LaInAlGe2 in P3m1; r²SCAN; B0 66 GPa
Li2YO6I in No. 148, at p = 4 GPa; r²SCAN; average volume per atom 11 A^3/atom
Sr4Sb2O in I4mm; GGA-PBEsol; conduction-band effective mass 0.20 m₀
intermetallic TaCo2Ga in No. 225, -2.4% (001) biaxial strain; r²SCAN; calculated density 12.08 g/cm^3; average nearest-neighbour interatomic distance 2.545 Å; smallest first-neighbour distance of tantalum 2.545 Å; largest Ta–ligand distance in the first coordination shell 2.545 Å; strain perpendicular to the (001) plane 2.947 %
Ni3Ag in Pmm2; MACE-MPA-0 (machine-learned potential); average volume per atom 13 A^3/atom
Mg2Cd2ZnTe5 in I-4m2; r²SCAN; min. optical phonon freq. at Γ (imag. as negative) 31.59 cm⁻¹; average lattice thermal conductivity at 300 K 4.539 W/(m·K); κL perpendicular to c at 300 K 5.200 W/(m·K); isotropic average of the lattice thermal conductivity tensor at 300 K in the absence of isotopic disorder 4.649 W/(m·K)
Cu2HgGeS2Te2 in No. 42; HSE06; average volume per atom 24 A^3/atom
Sc2AlSiGe in No. 44; GGA-PBEsol (remark: without LO-TO splitting); top zone-centre optical mode 392 cm⁻¹